First-principles data

With WC, we obtain for YSc3Pd8Cu4 in Immm (+1.5% uniaxial strain along [001]) a calculated bandgap of 0.0 eV. With DFT (PBEsol), we obtain for In5AsSb4 in R3m (+4.5% biaxial strain in the (0001) plane, other dimensions held) a calculated bandgap of 0.0 eV. With evGW0@r2SCAN, we obtain for Ca2HfTiO6 in P4/mbm a calculated bandgap of 4.6 eV. Calculations on W5SiN6 in P3m1 with HISS+SOC yield a calculated bandgap of 0.0 eV. With HSE06 hybrid DFT, we obtain for TmMn2Ge2 in I4/mmm (+1.5% biaxial strain in the (110) plane) a calculated bandgap of 0.0 eV. Calculations on Ag2SiS3 in Cmc21 with HSE06 hybrid DFT yield a calculated bandgap of 2.5 eV. Calculations on C5FeS5 in C2/c with HSE12 yield a calculated bandgap of 3.1 eV. Calculations on C4H6N2S4 in P-1 (at 1 GPa) with LC-ωPBE yield a calculated bandgap of 6.7 eV. With HSE06 hybrid DFT, we obtain for AuGaS2 in I-42d a calculated bandgap of 1.0 eV. Calculations on PdTeI2 in P21/m (+0.75% shear strain between [100] and [010]) with PBEsol+DMFT (remark: doubtful: this method may have relaxed the cell to another structure than the given one) yield a calculated bandgap of 0.0 eV. Calculations on Sc2Sn2O7 in C2/m with DFT-LDA yield a calculated bandgap of 2.8 eV. With DFT-LDA, we obtain for Y2Al3Si2 in C2/m (-3.6% biaxial strain in the (100) plane, other dimensions held) a calculated bandgap of 0.0 eV. Calculations on TiWAl6 in C2/m with vdW-DF-C09 yield a calculated bandgap of 0.0 eV. With revPBE0, we obtain for MgPb3S3Se in R3m (+4.5% biaxial strain in the (0001) plane) a calculated bandgap of 1.7 eV. Calculations on C15 NbCo2 in Fd-3m (-3% uniaxial strain along [001]) with DFT (PBEsol) yield a calculated bandgap of 0.0 eV. When unstrained NbCo2 (MgCu2 type, Fd-3m) is measured, the band gap is 0 eV (a metal, no gap). With HISS, we obtain for Ni4Ag3In3 in P2/m a calculated bandgap of 0.0 eV.